tetragonal AgPdMg2 (space group P4/mmm) | PBEsol+SOC | density of states within about 0.2 eV of the Fermi level 0.347 states/eV per atom
orthorhombic NiCoZrHf (space group Amm2), +1% biaxial strain in the (001) plane | AM05 | density of states within about 0.2 eV of the Fermi level 0.806 states/eV per atom | mean Fermi velocity 3.038 10⁵ m/s
cubic Ni4PdSc (space group F-43m), -3% uniaxial strain along [110] | r2SCAN | density of states within about 0.2 eV of the Fermi level 1.052 states/eV per atom | energy relative to the unstrained cell 8.732 meV/atom | uniaxial stress, positive in tension -7.595 GPa
orthorhombic W2Zr2C3 (space group Imm2) | MS1 | density of states within about 0.2 eV of the Fermi level 0.433 states/eV per atom
tetragonal AgIrY2C (space group P4/mmm) | PBEsol | density of states within about 0.2 eV of the Fermi level 0.318 states/eV per atom | shear modulus (Hill average) 63.16 GPa | Young's modulus (Hill average) 162.3 GPa | elastic constant C11 217.6 GPa | elastic constant C12 34.30 GPa | elastic constant C13 62.91 GPa
cubic IrTi2Mg (space group Fm-3m), on the lattice of MgSc2Ir | r2SCAN | density of states within about 0.2 eV of the Fermi level 1.222 states/eV per atom | mean Fermi velocity 1.867 10⁵ m/s | Drude plasma energy (mean over directions) 2.578 eV | resistivity times mean free path, ρλ (mean over directions) 14.60 10⁻¹⁶ Ω m²
tetragonal TaTiBa2O6 (space group P4/mmm), on the lattice of Ba2AlTaO6 | SCAN+rVV10 | density of states within about 0.2 eV of the Fermi level 0.204 states/eV per atom
tetragonal Cu3MoTi4 (space group P4mm) | rMS-RPBEl | density of states within about 0.2 eV of the Fermi level 0.867 states/eV per atom
L12 TiPd3 (space group Pm-3m), -3% uniaxial strain along [111] | PBEsol (remark: doubtful: the average over energy may be far from the value at the Fermi level itself, and can even change the other way) | density of states within about 0.2 eV of the Fermi level 0.539 states/eV per atom | mean Fermi velocity 2.171 10⁵ m/s
BaCuSn (space group P4/nmm), on the lattice of CaCuSn | r2SCAN (remark: doubtful) | density of states within about 0.2 eV of the Fermi level 0.465 states/eV per atom
CsCl-type GaCo | LDA | density of states within about 0.2 eV of the Fermi level 0.684 states/eV per atom | mean Fermi velocity 2.771 10⁵ m/s
cubic MnSi4 (space group Im-3m), on the lattice of MnGe4 | PBEsol+SOC | density of states within about 0.2 eV of the Fermi level 0.677 states/eV per atom | largest spin moment on one atom 2.111 μB | largest orbital moment on one atom, in size 0.007 μB
tetragonal AlIn3Ca (space group I4mm), at 2 GPa | PBEsol | density of states within about 0.2 eV of the Fermi level 0.266 states/eV per atom
CrRu2Ga (space group Fm-3m) | HSE06 (remark: doubtful) | density of states within about 0.2 eV of the Fermi level 0.438 states/eV per atom | spin polarisation near the Fermi level 28.96 % | largest spin moment on one atom 2.991 μB
tetragonal Pd2PtMg3 (space group P4/mmm) | r²SCAN+SOC (remark: doubtful) | density of states within about 0.2 eV of the Fermi level 0.211 states/eV per atom
L12 PtCu3 | HSE12s | density of states within about 0.2 eV of the Fermi level 0.227 states/eV per atom | mean Fermi velocity 10.54 10⁵ m/s